Computed values

Compound & System & Theory & Remark & Standard Gibbs free energy change at 25 °C [kJ mol⁻¹] \\
\hline
the aqueous conversion of [TaF(OH)4(H2O)] (octahedral, singlet) to [TaOF(OH)2(H2O)2] (octahedral, singlet) & balanced by liquid water & ωB97M-V/SMD//B3LYP-D4 with 12 explicit outer waters and a learned potential's vibrations & not checked against measurements; unsure by about 10 kJ/mol & 1.0 \\
aqueous conversion of [Cu(C3H3O4)(H2O)4]⁺ (square pyramidal, doublet, ligand bound by 1 carboxyl O, protonated at carboxyl O) to [Cu(C3H3O4)(H2O)3]⁺ (square pyramidal, doublet, ligand bound by 2 carboxyl O, protonated at carboxyl O) & balanced by liquid water; ligand, in any protonation state: malonate & LC-ωPBE-D3(BJ)/SMD//B3LYP-D4 with no outer waters & not checked against measurements & -6.7 \\
aqueous conversion of [RuO3(OH)(H2O)] (trigonal bipyramidal, doublet) to [RuO3(OH)] (tetrahedral, doublet) & water gained or lost referenced to the liquid & r²SCAN-D4/SMD//B3LYP-D4 with no outer waters & not checked against measurements & 3.6 \\
aqueous conversion of [As(OH)2(H2O)]⁺ (trigonal pyramidal, singlet) to [As(OH)2(H2O)2]⁺ (seesaw, singlet) & water gained or lost referenced to the liquid & r²SCAN-D4/SMD//B3LYP-D4 with no outer waters & not checked against measurements & 0.5 \\